First-principles data

DD-PBE0 on HSE06 geometries gives the Be–S complex (Be_C–S_C) in diamond (C) (charge -1, spin 1/2, about Cs symmetry, nucleus: Be with 3 C at 1.61 Å and 1 S at 1.76 Å, part of the defect, 1.76 Å from the atom with the most spin) an isotropic ⁹Be hyperfine coupling a of 1.31 MHz, an axial ⁹Be hyperfine coupling b (A∥ = a + 2b) of -0.34 MHz, a quadrupole coupling eQVzz/h of ⁹Be of 1.75 MHz and a net spin on the atom (in its Voronoi cell) of 0.005 electrons. r2SCAN-D4/SMD//B3LYP-D4 predicts that the reaction Si(SiH3)3-SiH3 + OH⁻ (Si-Si cleavage, aqueous, Si cluster model) (3 further explicit waters, etchant at 1 mol/L, associative path) (remark: this method missed its lab check; no saddle was found, so a constrained structure stands in for it; in ωB97M-V/SMD it lies below a neighboring minimum, so is no barrier from that side) has a Gibbs energy of the second transition state relative to the separated reactants (Si-Si breaks, 25 °C) of 47.6 kJ/mol. DFT-r2SCAN gives Rh on Si's site in Ni2Si (Pnma) (remark: not checked against measurements) a solution energy (against bulk Rh and bulk Si) of 2.31 eV. detailed balance with unit sticking on optB88-vdW//rev-vdW-DF2 gives adsorbed CH4 on Al-terminated Ni2Al3(10-11) (remark: the same calculation in rev-vdW-DF2 missed its lab check on binding energies) a log10 of the desorption rate constant in s⁻¹ (200 °C) of 10.8, a log10 of the desorption rate constant in s⁻¹ (300 °C) of 10.9 and a log10 of the desorption rate constant in s⁻¹ (400 °C) of 11.0. ωB97M-V/SMD//B3LYP-D4 predicts that the third transition state in the aqueous cleavage of the Ta-O bond of TaO(OH)2-OTaO(OH)2 (a cluster model of Ta2O5) by acetic acid (3 further explicit waters, etchant at 1 mol/L, a path on which the metal first binds the new group; at this point: H transfer) has a Ta-O Wiberg bond order (bond to the leaving group) of 0.28, an intrinsic atomic orbital charge on the central Ta of 1.99 e and an intrinsic atomic orbital charge on the leaving O of -0.74 e. PBEsol at r2SCAN's lattice gives a Si dopant on an In site in InP (charge +1, Td symmetry, local vibrational mode: the highest of 2 found about its light atoms, 3-fold degenerate) (remark: further local modes may be missing) a harmonic wavenumber (64-site cell, one k-point) of 404 cm-1. (RPA+rSE)@PBEsol//r2SCAN+rVV10 gives the reaction O(surface) + 2 HCl(g) → 2 Cl(surface) + H2O(g) on initially bare α-quartz SiO2(0001), closed by siloxane bridges, after replacing 1.4 O per nm² by 2 Cl each (1.44 nm² cell) (remark: not checked against measurements; a rebuilt layer, which a real surface needn't reach) a mean reaction energy (from zero up to this coverage) of 0.27 eV. r2SCAN+rVV10//rev-vdW-DF2 predicts that solid Al(C14H23N2O2)(Me)2 (C14H23N2O2 has SMILES CC(C1=NC(C(C)C)CO1)=C1[N-]C(C(C)C)CO1) (molecular crystal, space group P212121, 8 formula units per primitive cell) (remark: the same calculation in rev-vdW-DF2 missed its lab check on differences between like compounds) has a static sublimation energy (no vibrations) of 122.1 kJ/mol and a sublimation enthalpy at 298 K (estimated as the static energy minus 2RT) of 117.2 kJ/mol.